{"compound": "otherwise hydrogen-terminated Si(110) surface", "system": "loss peak (mostly the Si-H stretch of SiH bonded to three Si) in the infrared difference spectrum (after less before, reacting groups only, field normal to the surface, 20 cm-1 line width) of the step SbH3(g) → SbH2* + H* (at two bonded surface atoms (bare Si and bare Si)), simulation cell of 1.3 nm²", "method": "r²SCAN+rVV10", "remark": "the product may have lower forms", "vibrational frequency in the harmonic approximation [cm-1]": 2161}
{"compound": "hydroxylated MgO(111), with 13.1 bridging OH per nm²", "system": "band of the bend of OH bonded to three Mg (the higher in wavenumber of 2 such; 4 modes per cell) at the reacting site after the step O-H* + HfCl4 → O-HfCl3* + HCl, 0.9 nm² cell", "method": "GGA-PBEsol", "remark": "such values missed their lab check in r2SCAN+rVV10; the product may have lower forms", "intensity-weighted ⟨ν̃_harm⟩ [cm-1]": 746}